At the r2SCAN+rVV10 level, the Cs3AlBi2 (1 0 1) surface (Immm, No. 71) shows a γ_surf of 0.26 J m⁻².
At the r2SCAN+rVV10 level, the PbTe3 (1 1 4) surface (P4/mmm, No. 123) shows a γ_surf of 0.37 J m⁻².
According to DFT (LDA), the ordered U2W0.5Mo0.5 (10-11) surface (P6/mmm, No. 191) has a γ_surf of 2.68 J m⁻².
According to r2SCAN+rVV10, the ZnAs2Cl2 (11-20) surface (R-3m, No. 166) has a γ_surf of 0.56 J m⁻².
According to DFT-r2SCAN, the NaGa4N4H (01-12) surface (P3m1, No. 156) (remark: may be polar) has a γ_surf of 1.66 J m⁻².
At the r2SCAN+rVV10 level, the AuSbTe (0 1 0) surface (P-1, No. 2) shows a γ_surf of 0.29 J m⁻².
According to DFT-r2SCAN, the (10-10) surface of Sc3NiAl3Ge2 (P-62m) (no spin) has a γ_surf of 1.25 J m⁻².
At the DFT-r2SCAN level, the (100) surface of MgZnBr4 (Cmcm) shows a γ_surf of 0.13 J m⁻².